At the SG4 level, trigonal Ti5NbC3 (P31m, No. 157) shows a formation energy per atom of -0.64 eV atom⁻¹.